DFT results

NH4CuSO3 in R-3 / r2SCAN+U / formation energy per atom -0.85 eV atom⁻¹